Crystal, Space group, experiment, Method, Remark, Calculated energy band gap [eV]
BaCdSiSe4, No. 23, -, DFT-HSE06, -, 2.85
Cd7Sb2Te4, No. 15, -, r2SCAN+rVV10, -, 0.65
Er5TlGa2, I4/mcm, -, DFT-r2SCAN, 4f levels left out, 0.00
Ge6Si6PS26, No. 1, -, r2SCANh, -, 1.78
BiPtTe, P213, "BiPtTe (pyrite type): band gap = 0 eV (a metal, no gap)", r2SCAN+rVV10, -, 0.00
Bi2TeS2, No. 62, -, DFT-HSE06, -, 0.95
B3AsP2, No. 9, -, HSE06+D3, -, 1.85
CaCdHf2O6, No. 148, -, DFT-HSE06, -, 5.26